First-principles data

## C4H10CdN6OS2 (space group #13)
r2SCAN+rVV10 results
elastic stiffness C46: -1.1 GPa

## Ca1 Ge2 Ni3 (space group #194)
r2SCAN results
elastic stiffness C11: 197 GPa
elastic stiffness C12: 136 GPa
elastic stiffness C13: 46.0 GPa
elastic stiffness C33: 143 GPa
elastic stiffness C44: 44.1 GPa

## BiGaSbO6 (space group P-31c)
r2SCAN results
elastic stiffness C11: 290 GPa
elastic stiffness C12: 127 GPa
elastic stiffness C13: 108 GPa
elastic stiffness C33: 201 GPa
elastic stiffness C44: 94.3 GPa
elastic stiffness C15: 19.3 GPa

## Ag2 O6 Te1 Zn2 (space group #12)
r2SCAN results
elastic stiffness C44: 5.3 GPa
elastic stiffness C55: 6.2 GPa
elastic stiffness C66: 49.0 GPa
elastic stiffness C15: 1.6 GPa
elastic stiffness C25: 6.9 GPa
elastic stiffness C35: 24.1 GPa